Computed values

We ran hybrid DFT (HSE06) on Sc on Ga's site next to a vacancy of Ga in wurtzite GaN (P63mc) (charge -1, spin 1, about Cs symmetry, nucleus: Ga with 4 N at 1.88 to 1.97 Å, 3.85 Å from the atom with the most spin) and found that its quadrupole coupling eQVzz/h of ⁶⁹Ga is -24.6 MHz, its field-gradient asymmetry η is 0.04, its net spin on the atom (in its Voronoi cell) is -0.002 electrons, its net s spin on the atom (in its PAW sphere) is -0.001 electrons and its net p spin on the atom (in its PAW sphere) is -0.001 electrons.